Computed values

* wurtzite GaN (space group P6_3mc, hexagonal), S(N)–V(N), charge +1, spin 1/2, about C1 symmetry, nucleus: Ga with 4 N at 1.94 to 1.95 Å, 3.16 Å from the atom with the most spin: DD-PBE0 on HSE06 geometries quadrupole coupling eQVzz/h of ⁶⁹Ga 5.03 MHz, net spin on the atom (in its Voronoi cell) 0.009 electrons